Pb$_{2}$ScO$_{3}$F (P4/nmm); GW (G0W0 from r²SCAN); computed band gap E$_{g}$: 2.78 eV
RbTlZn2Bi2 (P-3m1); r²SCAN; bulk modulus B$_{0}$: 25 GPa
MnFeHfGa$_{2}$ (I$\bar{4}$m2); HSE; electronic DOS in a window of about ±0.2 eV centered on the Fermi energy: 0.445 states/eV per atom; DOS spin polarization near E$_{F}$: -11.08 %; maximum site-projected spin moment: 4.020 Bohr magnetons
NaZnCdInS$_{4}$ (P1), ordered, space group P1, 60% unlike pairs; GGA-PBEsol (remark: doubtful: it relaxed to a cell whose proportions differ from the given one's by over 8%); atomic volume: 23.5 Å^3/atom
ordered Cs$_{2.5}$K$_{0.5}$Sb (P$\bar{6}$m2), at the lattice parameters of Cs$_{5}$KBi$_{2}$; r²SCAN; average distance from each atom to its closest neighbor: 3.899 Å; mean distance d$_{avg}$ of the 11 nearest atoms from the Sb site: 4.109 Å
Ag2CaSnO4 (P2/m); r²SCAN; ΔH$_{f}$: -1.51 eV atom⁻¹
BaRuAs (P4/nmm); optB88-vdW+U; electronic DOS in a window of about ±0.2 eV centered on the Fermi energy: 0.763 states/eV per atom
Na$_{2}$LaBiSe$_{4}$ (P2/m); GGA-PBEsol; bulk modulus B$_{0}$: 37 GPa
BiSeCl (P2$_{1}$/m); rev-vdW-DF2; mean distance d$_{avg}$ of the 6 nearest atoms from the Bi site: 2.904 Å
Li$_{4}$Au$_{3}$Sb (I4/mmm); DFT-LDA; electronic DOS in a window of about ±0.2 eV centered on the Fermi energy: 0.171 states/eV per atom
Cu$_{3}$AsTe$_{4}$ (I$\bar{4}$2m); PET-MAD-S 1.6 (machine-learned potential); lowest zone-center optical phonon frequency (negative if imaginary): 57.97 cm-1
In$_{3}$Al$_{2}$P$_{3}$As$_{2}$ (R3m); PBEsol0; computed minimum vertical band gap: 2.059 eV
Mg$_{2}$In$_{4}$AlZnSn$_{4}$ (I222), -1.5% isotropic strain within the (010) plane; PET-MAD-S 1.6 (machine-learned potential); energy relative to the unstrained structure: 1.655 meV atom⁻¹; direction-averaged in-plane stress σ$_{ip}$ (positive for tension): -0.724 GPa
WTi$_{5}$ZrN$_{7}$ (R3m); PBEsol+DMFT; largest long-lived d-shell local moment in the paramagnetic state: 0.095 Bohr magnetons; largest instantaneous d-shell magnetic moment: 1.425 Bohr magnetons; quasiparticle mass enhancement 1/Z: 1.126
SrMnSO$_{6}$ (P312); TM; ΔH$_{f}$: -1.86 eV atom⁻¹
KBaSb (F$\bar{4}$3m); DFT-LDA; electron band mass: 0.23 m_0